Simulation summary

According to r2SCAN+rVV10, a Mo0.25W0.75S2/WTe2 van der Waals heterostructure has an areal binding energy of 17.7 meV Å⁻², a separation between the two sheets of 3.66 Å and an interface dipole Δ of 0.0898 eV.

At the r2SCAN+rVV10 level, Fm-3m Pt(111) on P63mc MoN(11-20), fit 2 shows a work of separation of 3.87 J m⁻², a shortest interfacial contact distance of 2.09 Å and a work function of the film minus that of the substrate of 1.67 eV.

At the r2SCAN+rVV10 level, Fm-3m Al(100) on I4/mmm K2MgH4(001) shows a shortest interfacial contact distance of 3.91 Å and an interface dipole Δ of 0.842 eV.

According to r2SCAN+rVV10, tetragonal Ni2B (110) on top of orthorhombic MoO3 (100) (remark: this method failed a lab check: work of separation) has a work of separation of 1.73 J m⁻².

At the r2SCAN+rVV10 level, cubic YZn (111) on top of rhombohedral B (10-11) shows a shortest interfacial contact distance of 2.45 Å and an interface dipole Δ of -1.61 eV.

According to r2SCAN+rVV10 with HSE06 band edges, monoclinic NbTe2 (10-1)/chalcopyrite AgAlTe2 (110) (remark: this method failed a lab check: a barrier's change between two metals on one substrate) has an E_c − E_F at the interface of 1.27 eV and an E_F − E_v at the interface of 0.692 eV.

According to r2SCAN+rVV10, TaNb3Te8 (P-6m2) has an adhesion energy per unit area on MgO(001) at the r²SCAN+rVV10 level of 0.39 J m⁻².

According to r2SCAN+rVV10 with HSE06 band edges, a film of trigonal GeO2 (10-11) on tetragonal BaSe3 (001) has a valence-band offset (film minus the substrate) of -3.28 eV and a conduction-band offset (film minus the substrate) of 0.298 eV.

At the r2SCAN+rVV10 level, spinel MgMn2O4 (I41/amd) shows a net magnetic moment μ of 0.0 Bohr magnetons per atom. In experiments on MgMn2O4 (phase not stated), the saturation moment per atom is 0.029 μB (4.2 K, approximate).

According to r2SCAN with HSE06 band edges, the TiN/AlGaAs2 (110) interface (remark: this method failed a lab check: a barrier's change between two contacts on one III–V crystal; this method failed a lab check: a barrier's change between two nitrides or other such compounds on Si or Ge) has an E_c − E_F at the interface of 0.746 eV and an E_F − E_v at the interface of 0.993 eV.

According to r2SCAN+rVV10 with HSE06 band edges, a film of chalcopyrite AgGaTe2 (103) on hexagonal MoS2 (0001) has a valence-band offset (film minus the substrate) of 0.615 eV and a conduction-band offset (film minus the substrate) of 0.227 eV.

According to HSE06 + spin-orbit coupling, the Si0.375Ge0.625–Ge heterointerface grown on Si0.25Ge0.75(110) has a conduction-band offset (second layer minus the first layer) of 0.0312 eV, a valence-band offset (first layer minus the second layer) of -0.347 eV, a computed band gap of the first layer of 0.962 eV and a computed band gap of the second layer of 0.646 eV.

According to r2SCAN+rVV10 with HSE06 band edges, a film of monoclinic HfZrO4 (001) [ferroelectric hafnia (100)] on tetragonal MnF2 (100) has a valence-band offset (film minus the substrate) of -1.49 eV and a conduction-band offset (film minus the substrate) of -0.590 eV.

According to r2SCAN+rVV10 with HSE06 band edges, P63/mmc V2GaC(0001) on Pnna GeAsSe(001) (remark: this method failed a lab check: a barrier's change between two metals on one substrate) has an E_c − E_F at the interface of 1.19 eV and an E_F − E_v at the interface of 1.09 eV.

According to r2SCAN+rVV10, cubic HfRu (110) on top of cubic BAs (110) has a shortest interfacial contact distance of 2.26 Å and an interface dipole Δ of -0.252 eV.

According to r2SCAN+rVV10, monoclinic LaTaO4 (100) on top of cubic AlAs (110) has a work of separation of 1.27 J m⁻², a shortest interfacial contact distance of 1.85 Å and an interface dipole Δ of -1.99 eV.

According to r2SCAN+rVV10, tetragonal AgIn5Se8 (001) on top of cubic ZnSe (110) has a work of separation of 0.236 J m⁻², a shortest interfacial contact distance of 2.86 Å and an interface dipole Δ of 0.278 eV.

At the r2SCAN+rVV10 level, hexagonal Nd (0001) on top of orthorhombic TiSi (110), coincidence cell 3 shows a work of separation of 2.51 J m⁻², a shortest interfacial contact distance of 2.87 Å and a work function of the film minus that of the substrate of -0.826 eV.

At the r2SCAN+rVV10 with HSE06 band edges level, a film of pyrochlore Lu2Sn2O7 (110) on cubic GaAs (110) shows a valence-band offset (film minus the substrate) of -2.54 eV and a conduction-band offset (film minus the substrate) of 0.601 eV.

At the r2SCAN meta-GGA level, the Tm/InAs (001) interface shows an interface energy of -2.86 J m⁻².

At the r2SCAN+rVV10 with HSE06 band edges level, P-4m2 InGaSb2(001) [zincblende (100)] on P42/mnm TiO2(100), fit 3 shows a valence-band offset (film minus the substrate) of 3.30 eV and a conduction-band offset (film minus the substrate) of 0.0384 eV.

According to r2SCAN+rVV10, trigonal Co2AlSi2 (11-20) on top of orthorhombic Ca3AsN (100) has a shortest interfacial contact distance of 1.89 Å and an interface dipole Δ of 3.29 eV.

At the r2SCAN meta-GGA level, the Sc5Si3/Ge (111) interface shows an interface energy of -0.0173 J m⁻².

According to r2SCAN+rVV10 with HSE06 band edges, cubic Ir (110)/trigonal La2O3 (0001) (remark: this method failed a lab check: a barrier's change between two metals on one substrate) has an E_c − E_F at the interface of 2.71 eV and an E_F − E_v at the interface of 2.57 eV.

According to r2SCAN+rVV10 with HSE06 band edges, 413 MAX phase AlTi4N3 (0001)/ferroelectric orthorhombic ZrO2 (100), coincidence cell 4 (remark: this method failed a lab check: a barrier's change between two metals on one substrate) has an E_c − E_F at the interface of 0.887 eV and an E_F − E_v at the interface of 4.61 eV.

According to r2SCAN+rVV10, Fm-3m NbN(100) on R-3m CuFeO2(01-12) has a shortest interfacial contact distance of 2.08 Å and an interface dipole Δ of -1.55 eV.

At the r2SCAN+rVV10 with HSE06 band edges level, fcc Cu (110)/c-BN (110) (remark: this method failed a lab check: a barrier's change between two metals on one substrate) shows an E_c − E_F at the interface of 2.70 eV and an E_F − E_v at the interface of 3.10 eV.

At the r2SCAN+rVV10 level, antifluorite Mg2Si (111) on top of rhombohedral GeSb2Te4 (0001), coincidence cell 2 shows a work of separation of 0.569 J m⁻², a shortest interfacial contact distance of 2.86 Å and an interface dipole Δ of -1.32 eV.

According to r2SCAN+rVV10, tetragonal Sn (100) on top of cubic RhSi (100), coincidence cell 3 has a work of separation of 1.66 J m⁻², a shortest interfacial contact distance of 2.65 Å and a work function of the film minus that of the substrate of -0.455 eV.

According to r2SCAN+rVV10, orthorhombic Ge2ON2 (110) on top of hexagonal MoSe2 (0001), coincidence cell 2 has a work of separation of 0.354 J m⁻², a shortest interfacial contact distance of 2.81 Å and an interface dipole Δ of 0.795 eV.

At the r2SCAN+rVV10 level, Fm-3m ScSb(100) on Fm-3m Pd(100) shows a work of separation of 2.93 J m⁻², a shortest interfacial contact distance of 2.51 Å and a work function of the film minus that of the substrate of -0.845 eV.

At the r2SCAN+rVV10 with HSE06 band edges level, I-4 Cu2ZnSnSe4(100) on Pm-3m BaSnO3(100) shows a valence-band offset (film minus the substrate) of 2.32 eV and a conduction-band offset (film minus the substrate) of 0.494 eV.